{"compound": "Na3Sr3AsPSb", "space_group": "P-6", "method": "vdW-DF-cx", "remark": "doubtful: it includes the strain energy of another functional's geometry", "formation energy referenced to the P-62m phases of Na3Sr3P2Sb and Na3Sr3As2Sb [meV/atom]": 0.718}